Crystal  Functional  Remark  Result
3C-SiC(100)/MgAg interface  r2SCAN with HSE06 band edges  this method failed its lab check  electron barrier 0.60 eV; hole barrier 1.62 eV
Nb₃Ti in contact with a-Al₂O₃  r2SCAN  a learned potential made the glass  work function of the parted electrode 3.732 eV; unrelaxed work of separation 3.377 J/m²
a-B₀.₅Zr₀.₅O₁.₀₇N₀.₄₆/4H-SiC interface  r2SCAN with hybrid band edges  a learned potential made the glass; this method failed a lab check: barrier for electrons  electron barrier 0.446 eV
trigonal Te(101̄0) covered by cubic MgSe₂(100)  r2SCAN+rVV10  -  work of separation 0.29 J/m²; shortest distance across 3.15 Å; interface dipole 0.18 eV